Simulation summary

crystal & space group & system & method & remark & isotropic ²⁷Al hyperfine coupling a [MHz] & axial ²⁷Al hyperfine coupling b (A∥ = a + 2b) [MHz] \\
\hline
alpha-Al$_2$O$_3$ & - & Hf–vacancy complex ($\mathrm{Hf_{Al}}$–$\mathrm{V_{Al}}$), charge -1, spin 1/2, about C1 symmetry, nucleus: Al with 6 O at 1.85 to 1.94 Å, 1.89 Å from the atom with the most spin & HSE & the isotropic part lacks core polarization & -19.4 & 1.11 \\
wurtzite AlN & P6$_3$mc, hexagonal & vanadium incorporated on the Al sublattice, charge -1, spin 3/2, about C1 symmetry, nucleus: Al with 4 N at 1.83 to 1.91 Å, 3.12 Å from the atom with the most spin & HSE & the isotropic part lacks core polarization & 7.92 & 0.54 \\